Sn$_3$ZrS$_8$ (space group R$\bar{3}$m, No. 166), +1.5% biaxial strain parallel to (0001), zero out-of-plane strain by GGA-PBEsol → average electron effective mass 0.16 m_0
TiCuRbN$_2$ (space group P$\bar{4}$m2, No. 115), ε_[100] = +1.5%, uniaxial by r²SCAN → average electron effective mass 0.44 m_0
ordered Cd$_{0.5}$Zn$_{0.5}$S$_{0.5}$Se$_{0.5}$ (space group Pmm2, No. 25), pressurized to 1.5 GPa by GLLB-SC → average electron effective mass 0.15 m_0
Ga2Al3Sb5 (space group Imm2), -2.25% biaxial strain in the (100) plane by r²SCAN (remark: doubtful) → average electron effective mass 0.17 m_0
Si2N2O (space group Cmc21), +1% biaxial strain in the (001) plane by revPBE+D3(BJ) → average electron effective mass 0.48 m_0
MgB$_2$Cl$_8$ (space group P$\bar{3}$m1, No. 164) by optB88-vdW → average electron effective mass 0.75 m_0
ordered Ga$_{0.5}$Al$_{0.5}$N (space group P3m1, No. 156), ε_[1$\bar{1}$00] = +2%, uniaxial by AM05 → average electron effective mass 0.23 m_0
Li2VNbO6 (space group R3) by WC (remark: doubtful) → average electron effective mass 2.35 m_0
ordered Cd$_{0.25}$Mg$_{0.5}$Zn$_{0.25}$S$_{0.75}$Se$_{0.25}$ (space group Cm, No. 8), biaxial ε$_∥$ = +1.2%, (001) plane by r²SCAN → average electron effective mass 0.22 m_0
YCuCl$_4$ (space group P2/m, No. 10) by LDA (remark: doubtful) → average electron effective mass 1.46 m_0
MoK$_3$I$_6$ (space group Fm$\bar{3}$m, No. 225) by GGA-PBEsol (remark: doubtful) → average electron effective mass 1.23 m_0
Zr$_2$LuCsO$_6$ (space group Amm2, No. 38), pressurized to 1.5 GPa by revTPSS → average electron effective mass 1.13 m_0
ordered W$_{0.5}$Mo$_{0.5}$SSe (space group Pm, No. 6) by GFN1-xTB (tight binding) (remark: doubtful) → average electron effective mass 0.86 m_0
CdZnSn2O6 (space group R3), +1.5% uniaxial strain along [0001] by GGA-PBEsol → average electron effective mass 0.18 m_0
BeSeO4 (space group I-4) by LDA → average electron effective mass 0.73 m_0
MgPb4S3Se2 (space group Cm), +4.5% shear strain between [001] and [010] by r²SCAN → average electron effective mass 0.23 m_0